When substitutional Al on the Si site at the Si-terminated CoSi2(111)/N-terminated WC-type TaN(0001) coincidence interface (one solute per 0.86 nm² of interface, lattice-matched at 7:12 surface cells with a 10.9° twist, mismatch strain of -2.2% and -2.2% taken up by TaN) is calculated with DFT (PBEsol) (remark: the same calculation in r2SCAN missed its lab check; an idealized interface, with no sites tried inside the TaN; a lower structure may exist; the clean interface may be only metastable; the conductor would break within itself first; the fracture surfaces are metastable), the Rice-Wang change in work of separation per solute atom, solute on the CoSi2 fracture surface (negative if embrittling) is 0.77 eV.
When gallium at the coincidence-lattice interface of copper (111) with the nitrogen-terminated (111) face of TiN (one solute per 0.66 nm² of interface, lattice-matched at 4:3 surface cells with a 30° twist, mismatch strain of -2.4% and -2.4% taken up by TiN) is calculated with DFT (PBEsol) (remark: the same calculation in r2SCAN missed its lab check; an idealized interface, with no sites tried inside the TiN), the effect of solute on work of separation, per solute atom, Rice-Wang (positive = cohesion-enhancing, negative = embrittling), Cu-side fracture surface carrying the solute is -0.47 eV.
We ran RPBE on Sn on a Ni site at the Σ9 (221)[1-10] symmetric tilt grain boundary of CsCl-structured NiAl (solute coverage of one atom per 0.74 nm²) (remark: not checked against measurements; the cut leaves faces that lie above the crystal's plain ones) and found that its Rice-Wang change in work of separation per solute atom, solute at its most stable site on either fracture surface (negative if embrittling) is -2.60 eV.
When Si impurity at the Σ7 (321)[-111] symmetric tilt grain boundary of face-centered cubic Cu (solute coverage of one atom per 0.96 nm²) is calculated with r2SCAN meta-GGA (remark: only its sign was checked against measurements), the Rice-Wang change in work of separation per solute atom, solute at its most stable site on either fracture surface (negative if embrittling) is -0.02 eV and the work of separation with solute minus that without, per area (solute at the most stable site of either fracture surface) is 0.00 J/m^2.